Computed values

Crystal & Symmetry & Case & Functional & E$_{strained}$ − E$_{unstrained}$ [meV per atom] & Half-trace of the in-plane stress tensor (compression negative) [GPa] \\
\hline
cristobalite-type BPO4 & I-4 & +0.75% biaxial strain in the (001) plane & r²SCAN & 0.062 & 0.671 \\